Simulation summary

orthorhombic GaPd$_{2}$U in No. 62 / r²SCAN / density of electronic states g(E) within roughly 0.4 eV on either side of the Fermi level 0.970 states/eV per atom / spin polarisation of the electronic states near the Fermi level 54.89 % / largest on-site spin moment 2.452 Bohr magnetons